hexagonal titanium diboride (space group No. 191), hydrogen at an interstitial site, lowest-energy site, H coordinated by 1 B and 3 Ti by r2SCAN -> minimum H-B distance 1.41 Å, minimum H-Ti distance 1.80 Å, shortest distance from H to any B site of the undistorted host lattice 1.38 Å